Calculated properties

monoclinic Cd$_{3}$Sc$_{3}$As$_{3}$Se$_{2}$S (Cm) | r2SCAN+D3(BJ) (remark: doubtful: it includes the strain energy of another functional's geometry) | energy of formation: -1.0 eV per atom
VIr3 (Pm-3m), +3% uniaxial strain along [001], other dimensions held | rSCAN | density of states within about 0.2 eV of the Fermi level: 0.506 states/eV per atom | mean Fermi velocity: 4.995 10⁵ m/s